monoclinic HfO₂, Hᵢ, spin state with total moment 1 μB for defect charge 0 and 0 μB for defect charge -1 / DFT-HSE06 (remark: one charge is never the lowest (negative U); the host also self-traps holes; such energies were too low in their lab check) / vertical emission energy if radiative (hole capture at charge -1): 1.04 eV / vertical photoionization energy (hole release from charge 0): 4.70 eV
beta-N₄Si₃, Vac_N, N site, CN = 3 (Si), d_avg = 1.73 Å, M = 0 μB (q = +3), 1 μB (q = +2) / DFT-r2SCAN (remark: one charge is never the lowest (negative U); such energies were too low in their lab check) / vertical emission energy if radiative (electron capture at charge +3): 2.68 eV / vertical photoionization energy (hole release from charge +3): 2.31 eV
wurtzite GaN (#186), Vac_N-Vac_Ga associate, spin state with total moment 1 μB for defect charge +1 and 0 μB for defect charge 0 / DFT-r2SCAN (remark: such energies were too low in their lab check) / vertical emission energy if radiative (electron capture at charge +1): 1.10 eV / vertical photoionization energy (electron release from charge 0): 1.95 eV / vertical emission energy if radiative (hole capture at charge 0): 0.41 eV / vertical photoionization energy (hole release from charge +1): 1.26 eV